DFT results

compound & system & functional & remark & result \\
\hline
Si(nPr)(OMe)3 adsorbed on 4H-SiC(0001), with one OH on each top Si atom & associative (non-dissociative) adsorption at 0.56 nm⁻² & ωB97M-V//r²SCAN+rVV10 & not checked against measurements; an idealized termination & adsorption energy (negative if bound) -0.87 eV \\
Hf(OMe)4 adsorbed on amorphous SiO2 with 4.1 OH per nm² & associative (non-dissociative) adsorption at 0.69 nm⁻² & HSE06-D3//r²SCAN+rVV10 & the same calculation in r2SCAN+rVV10 missed its lab check; one small patch, and a learned potential made the glass; counts from the monomer, though the vapour can be largely dimers; the surface is metastable, as it has a lower form & adsorption energy (negative if bound) -1.36 eV \\
HF on an unpassivated Ge(100) wafer surface, p(2×2) with buckled dimers & associative (non-dissociative) adsorption at 0.78 nm⁻² & RPBE-D3//r²SCAN+rVV10 & the same calculation in r2SCAN+rVV10 missed its lab check & adsorption energy (negative if bound) -0.21 eV \\
Zn(C$_2$H$_5$)(hfac) on Cu(111) & hfac: hexafluoroacetylacetonate & RPBE//rev-vdW-DF2 & the same calculation in rev-vdW-DF2 missed its lab check & adsorption energy (negative if bound) 0.45 eV; formation energy (against Zn(s), CH4(g), H2O(g), HF(g) and H2(g)) 13.30 eV \\
AlMe3 adsorbed on bare rutile SnO2(110) & associative (non-dissociative) adsorption at 0.78 nm⁻² & HSE06-D3//r²SCAN+rVV10 & not checked against measurements; the gap nearly closes, so it's sensitive to the cell and method; depends on the slab's thickness; counts from the monomer, though the vapour can be largely dimers; at best metastable, as a reacted form is lower in r2SCAN+rVV10 & adsorption energy (negative if bound) -1.77 eV \\
WOF* on W(110) & - & RPBE//rev-vdW-DF2 & the same calculation in rev-vdW-DF2 missed its lab check & adsorption energy (negative if bound) -5.33 eV; formation energy (against W(s), HF(g), H2O(g) and H2(g)) -1.89 eV \\
pyridine adsorbed on amorphous Al2O3 with 7.2 F per nm² & coverage 0.90 per nm², intact & HSE06-D3//r²SCAN+rVV10 & not checked against measurements; one small patch, and a learned potential made the glass; the surface is metastable, as it has a lower form & adsorption energy (negative if bound) -2.08 eV \\
pyridine adsorbed on hydroxylated β-Ga2O3(010), with 5.8 terminal OH and 5.8 bridging OH per nm² & associative (non-dissociative) adsorption at 0.73 nm⁻² & RPBE-D3//r²SCAN+rVV10 & not checked against measurements & adsorption energy (negative if bound) -1.13 eV \\
cyclo-CH(CH$_2$CH$_3$)CH$_2$CH$_2$CH$_2$CH$_2$ adsorbed on Ru(10$\bar{1}$5) & - & rev-vdW-DF2 & this method missed its lab check & adsorption energy (negative if bound) -1.06 eV; formation energy (against CH4(g) and H2(g)) 3.57 eV \\
Cu(dmap)2 adsorbed on Al-terminated θ-CuAl2(001) precovered with 3.8 CH3 per nm² & 1.83 nm² cell, dmap: 1-dimethylamino-2-propoxide & rev-vdW-DF2 & this method missed its lab check on clean surfaces; the surface itself rearranges; the layer rearranges into a higher form than its reference, and a lower one may exist; the search may have missed a lower arrangement of the layer & adsorption energy (negative if bound) -4.56 eV \\
MoO$_2$Cl$_2$ on NH-precovered Mo(110) (7.1 NH/nm²) & slab cell with a surface area of 1.12 nm² & RPBE//rev-vdW-DF2 & the same calculation in rev-vdW-DF2 missed its lab check on clean surfaces; the layer rearranges into a higher form than its reference, and a lower one may exist; an adsorbed state may be short-lived; it may split as it lands; the layer has a lower arrangement that the search missed; the search may have missed a lower arrangement of the layer & adsorption energy (negative if bound) -2.10 eV; change in adsorption energy from the clean surface (positive if weaker) 0.78 eV \\
Hf(NMe2)4 adsorbed on Si0.5Ge0.5(100)-(2×1), with one H on each dimer atom & associative (non-dissociative) adsorption at 0.82 nm⁻² & HSE06-D3//r²SCAN+rVV10 & not checked against measurements; one random arrangement of the alloy & adsorption energy (negative if bound) -0.83 eV \\